Simulation summary

Formula  Space group  Case  Method  Remark  Surface formation energy [J m⁻²]
ScSbTe  I4/mmm  (100) surface plane, 4.1 Å thick  PET-OMAD-S (machine-learned potential)  -  0.4
HfNbIn  I4mm  (110) surface plane, 17.5 Å thick  PET-OMAD-S (machine-learned potential)  -  1.7
FrSeO2F  P21/m  (010) surface, 16.5 Å film  GGA-PBEsol  doubtful: the cell isn't fully relaxed  0.2
SrPd2Si2  I4/mmm  (100) surface plane, 10.7 Å thick  GGA-PBEsol  -  1.2
Zr2B  R3m  (11-20) surface plane, 7.9 Å thick  r²SCAN  doubtful: the cells may differ in a second way, such as a distortion that only some of them made, so their differences needn't come from the stated change  2.1
Hf4TiC2N3  Immm  (001) surface plane, 7.9 Å thick  HSE  doubtful: it includes the strain energy of another functional's geometry  4.2
Sc3Pt2Al  Immm  (100) surface, 7.1 Å film  GGA-PBEsol  -  1.5
RhAl8  I4/mmm  (100) surface plane, 8.4 Å thick  r²SCAN  -  1.1
TlSe-type thallium indium telluride  -  (101) surface plane, 8.1 Å thick  rev-vdW-DF2  doubtful: it includes the strain energy of another functional's geometry  0.5
Sc5Ag4In  P4/mmm  (110) surface plane, 4.8 Å thick  r²SCAN+SOC  doubtful: it includes the strain energy of another functional's geometry  1.2
ullmannite nickel antimonide sulfide  -  (001) surface plane, 8.8 Å thick  r²SCAN  -  0.5
MgPdF6  R-3  (10-10) surface plane, 5.8 Å thick  PET-MAD-S 1.6+D3(BJ) (machine-learned potential)  -  1.2
PtPd4Bi  C2/m  (100) surface plane, 9.3 Å thick  rev-vdW-DF2  doubtful: it includes the strain energy of another functional's geometry  1.2
Sr2HfPbO6  P21/c  (010) surface, 11.8 Å film  GGA-PBEsol  -  1.1
TiSiGe  P2/c  (001) surface plane, 4.2 Å thick  GGA-PBEsol  -  1.9
FrTlCl3  Fm-3m  (110) surface, 11.7 Å film  PET-MAD-S 1.6+D3(BJ) (machine-learned potential)  -  0.2
CrZn4  I4/m  (110) surface plane, 12.6 Å thick  r²SCAN  -  1.0
VPt8  I4/mmm  (110) surface, 5.9 Å film  MEAM (force field)  -  2.4
MoRu3Si2  P4/mmm  (101) surface plane, 11.0 Å thick  HSE  doubtful: it includes the strain energy of another functional's geometry  3.0
Sr2CdO3  P-3m1  (10-10) surface plane, 6.1 Å thick  r²SCAN+rVV10  doubtful: the cells may differ in a second way, such as a distortion that only some of them made, so their differences needn't come from the stated change  1.4
HfZrCuSi4  Cmcm  (001) surface plane, 5.5 Å thick  HSE  doubtful: it includes the strain energy of another functional's geometry  2.0
Tc2P3  C2/m  (100) surface plane, 10.2 Å thick  GGA-PBEsol  -  1.4
Co4PtNi8  C2/m  (100) surface plane, 7.8 Å thick  r²SCAN  -  2.5
Au8CuIn2  Immm  (001) surface plane, 5.9 Å thick  PET-MAD-S 1.6 (machine-learned potential)  -  0.9
Zr4InC2S  P-6m2  (11-20) surface, 8.4 Å film  WC  doubtful: it includes the strain energy of another functional's geometry  2.4
Y6AsSb5  C2/m  (010) surface plane, 19.3 Å thick  MACE-MPA-0 (machine-learned potential)  -  1.0
BaCuBiSe3  P21/m  (010) surface, 4.2 Å film  AM05  doubtful: it includes the strain energy of another functional's geometry  0.4
NbReS2Te2  Imm2  (110) surface, 5.1 Å film  r²SCAN  doubtful: it includes the strain energy of another functional's geometry  0.5
caesium magnesium bromide (CsMgBr3)  P63/mmc  (10-10) surface plane, 6.5 Å thick  GGA-PBEsol  -  0.1
HfTaAu  P4/nmm  (100) surface plane, 6.9 Å thick  HSE  doubtful: it includes the strain energy of another functional's geometry  2.3
YZr2N3  P-3m1  (10-10) surface, 14.2 Å film  r²SCAN  -  2.8
ScZrPSe  R3m  (11-20) surface plane, 3.7 Å thick  HSE  doubtful: it includes the strain energy of another functional's geometry  1.2